an interstitial N2 molecule in amorphous InGaZnO4 (cooled at 270 K/ps), at a site beside a void where it rests at charge 0 as an N2 molecule, with N bonded to no metal, and N bonded to no metal, Fermi level at the conduction band minimum, against N2 gas
functional: DD-PBE0
remark: a learned potential made the glass; not checked against measurements; without dispersion; one site in one model
E_f (q = 0): 0.22 eV

Si(100)-(2×1):H with one H per dimer atom, reaction Si-H* + MoO2Cl2 → Si-Cl* + MoHO2Cl at a full inhibitor layer of butylphosphonic acid (bound by BuPO3H2 + H* → PC4H10O3* + H2; 5.1 per nm²), 1.18 nm² surface unit cell, gas-phase pressure of 10 Pa
functional: transition-state theory on r2SCAN+rVV10
remark: not checked against measurements; a higher saddle may lie on the way; from a constrained structure, not a true saddle; the true top may be higher; with estimated vibrations
log10 A (s⁻¹), reaction from the adsorbed state, 400 °C: 12.3
log10 of the surface reaction rate constant relative to the adsorbed state, k in s⁻¹, T = 400 °C: -6.7